DFT results

| Formula | System | Method | Remark | Result |
|---|---|---|---|---|
| amorphous In-Ga oxide (In:Ga = 1:1) | O atom (bonded to 3 In and 1 Ga at 1.89 to 2.30 Å), defect-free, quenched sample 5 | HSE06 on r2SCAN geometries | such values missed their lab check; a learned potential made the glass | ¹⁷O QCC (C_Q) 2.35 MHz |
| amorphous ternary oxide containing indium and zinc in a mole ratio of 2 to 1 | O atom (bonded to 3 In; 2.66 Å from the defect) at an O vacancy (charge +2; the missing O was bonded to 4 In and 1 Zn; nearest metals Zn at 2.3 Å, In at 2.4 Å, In at 2.4 Å, In at 2.5 Å and In at 2.8 Å) | HSE06 on r2SCAN geometries | such values missed their lab check; a learned potential made the glass; includes a lasting rearrangement of the glass | ¹⁷O QCC (C_Q) 6.30 MHz |
| amorphous ternary oxide containing indium and zinc in a mole ratio of 1 to 2 | O atom (bonded to 2 In and 2 Zn at 1.99 to 2.34 Å), no defects, quench #7 | HSE06 on r2SCAN geometries | such values missed their lab check; a learned potential made the glass | ¹⁷O QCC (C_Q) 3.76 MHz |
| amorphous ternary oxide containing indium and gallium in a mole ratio of 3 to 1 | O atom (bonded to 3 In and 1 Ga; 2.78 Å from the defect) at an O vacancy holding one H (charge +1; as H on metal; the missing O was bonded to 3 In; nearest metals In at 2.2 Å, In at 2.5 Å, In at 2.6 Å, In at 2.8 Å and Ga at 3.0 Å) | LAK on r2SCAN geometries | such values missed their lab check; a learned potential made the glass | ¹⁷O QCC (C_Q) 2.40 MHz |
| am-InGaZnO$_{4}$ | O atom (bonded to 1 In, 1 Ga and 1 Zn; 2.23 Å from the defect) at an O vacancy with one H 4.0 Å away (charge -1; as H on metal; the missing O was bonded to 1 In, 1 Ga and 1 Zn; the metals nearest to the vacant site are Ga at 1.4 Å, In at 1.7 Å, Zn at 2.2 Å, Zn at 3.3 Å and In at 3.5 Å) | r2SCAN meta-GGA | such values missed their lab check; a learned potential made the glass; metals trap two of the electrons, and in HSE06 such forms are almost never as stable as charge +1 | ¹⁷O QCC (C_Q) 5.56 MHz; quadrupolar asymmetry parameter η$_{Q}$ 0.72 |
| a-In–Ga–Zn–O with cation ratio In:Ga:Zn = 5:1:6 | O atom (bonded to 1 In, 1 Ga and 1 Zn; 3.06 Å from the defect) at interstitial H (charge -1; as a hydroxyl; nearest metals Zn at 2.6 Å, In at 2.7 Å, Ga at 2.8 Å, Zn at 2.8 Å and In at 2.8 Å) | HSE06 on r2SCAN geometries | such values missed their lab check; a learned potential made the glass; it may ionize in a larger cell; metals trap two of the electrons, and in HSE06 such forms are almost never as stable as charge +1 | ¹⁷O QCC (C_Q) 4.48 MHz |
| amorphous ternary oxide containing indium and zinc in a mole ratio of 5 to 1 | O atom (bonded to 4 In; 3.50 Å from the defect) at an O vacancy (charge 0; the missing O was bonded to 3 In; nearest metals In at 1.6 Å, In at 1.7 Å, In at 2.0 Å and In at 3.8 Å) | LAK on r2SCAN geometries | such values missed their lab check; a learned potential made the glass | ¹⁷O QCC (C_Q) 1.71 MHz |
| a-In–Ga–Zn–O with cation ratio In:Ga:Zn = 1:2:1 | O atom (bonded to 2 In, 1 Ga and 1 Zn; 2.23 Å from the defect) at interstitial H (charge -1; as a hydroxyl; nearest metals Zn at 2.2 Å, Ga at 2.2 Å, In at 2.7 Å, Zn at 2.8 Å and Ga at 3.1 Å) | HSE06 on r2SCAN geometries | such values missed their lab check; a learned potential made the glass; metals trap two of the electrons, and in HSE06 such forms are almost never as stable as charge +1; the sign means little, as η is near 1 | ¹⁷O QCC (C_Q) 2.55 MHz |
| amorphous In-Ga-Zn oxide (In:Ga:Zn = 1:4:1) | O atom (bonded to 2 Ga and 1 Zn at 1.81 to 2.07 Å), defect-free, quenched sample 3 | HSE06 on r2SCAN geometries | such values missed their lab check; a learned potential made the glass | ¹⁷O QCC (C_Q) 6.28 MHz |
| amorphous ternary oxide containing gallium and zinc in a mole ratio of 1 to 1 | O atom (bonded to 2 Ga and 1 Zn at 1.79 to 1.94 Å), no defects, quench #4 | HSE06 on r2SCAN geometries | such values missed their lab check; a learned potential made the glass | ¹⁷O QCC (C_Q) 5.65 MHz |
| amorphous In-Ga-Zn oxide (In:Ga:Zn = 3:2:1) | O atom (bonded to 3 In; 2.13 Å from the defect) at interstitial H (charge +1; as a hydroxyl; nearest metals In at 2.5 Å, In at 2.5 Å, In at 2.6 Å, In at 3.1 Å and Ga at 3.3 Å) | r2SCAN meta-GGA | such values missed their lab check; a learned potential made the glass | ¹⁷O QCC (C_Q) -5.05 MHz; quadrupolar asymmetry parameter η$_{Q}$ 0.81 |
| amorphous ternary oxide containing indium and gallium in a mole ratio of 1 to 2 | O atom (bonded to 1 In and 3 Ga; 3.75 Å from the defect) at an O vacancy holding two H (charge +2; as one H on metal and a hydroxyl; the missing O was bonded to 1 In and 2 Ga; nearest metals Ga at 1.9 Å, In at 2.2 Å, Ga at 2.5 Å, Ga at 2.8 Å and Ga at 3.6 Å) | r2SCAN meta-GGA | such values missed their lab check; a learned potential made the glass | ¹⁷O QCC (C_Q) 1.47 MHz; quadrupolar asymmetry parameter η$_{Q}$ 0.52 |
| a-In–Ga–Zn–O with cation ratio In:Ga:Zn = 2:3:1 | O atom (bonded to 2 In and 1 Ga at 1.82 to 2.21 Å), no defects, quench #6 | HSE06 on r2SCAN geometries | such values missed their lab check; a learned potential made the glass | ¹⁷O QCC (C_Q) 5.51 MHz |
| amorphous ternary oxide containing indium and gallium in a mole ratio of 1 to 5 | O atom (bonded to 1 In and 2 Ga; 3.12 Å from the defect) (the lower in coupling of 2 such) at interstitial H (charge -1; as a hydroxyl; nearest metals Ga at 2.4 Å, In at 2.6 Å, Ga at 2.7 Å, Ga at 2.9 Å and Ga at 2.9 Å) | LAK on r2SCAN geometries | such values missed their lab check; a learned potential made the glass; metals trap two of the electrons, and in HSE06 such forms are almost never as stable as charge +1 | ¹⁷O QCC (C_Q) 2.78 MHz |
| amorphous In-Ga-Zn oxide (In:Ga:Zn = 2:1:3) | O atom (bonded to 1 Ga and 2 Zn; to 1 Ga and 3 Zn without the defect; 2.23 Å from the defect) at an O vacancy (charge +2; the missing O was bonded to 2 Ga and 2 Zn; nearest metals Ga at 1.9 Å, Zn at 2.4 Å, Ga at 2.4 Å, Zn at 2.5 Å and Zn at 3.6 Å) | HSE06 on r2SCAN geometries | such values missed their lab check; a learned potential made the glass; includes a lasting rearrangement of the glass | ¹⁷O QCC (C_Q) 5.46 MHz |
| a-In–Ga–Zn–O with cation ratio In:Ga:Zn = 3:1:1 | O atom (bonded to 4 In at 2.12 to 2.26 Å), no defects, quench #7 | r2SCAN meta-GGA | such values missed their lab check; a learned potential made the glass | ¹⁷O QCC (C_Q) 2.80 MHz; quadrupolar asymmetry parameter η$_{Q}$ 0.53 |